{"formula": "TmBi2O4Br", "sg": "P4/mmm", "case": "biaxially strained by +1.5% in the (001) plane", "xc": "HSE", "theoretical band gap [eV]": 0.00}
{"formula": "LaLu2Cu intermetallic", "sg": "P4mm", "xc": "HSE", "theoretical band gap [eV]": 0.00}
{"formula": "rubidium potassium silver antimonide (Rb3K2AgSb2)", "sg": "R-3m", "xc": "HSE", "theoretical band gap [eV]": 1.29}
{"formula": "lithium lanthanum bismuth telluride (Li2LaBiTe4)", "sg": "P2/m", "xc": "WC", "theoretical band gap [eV]": 1.10}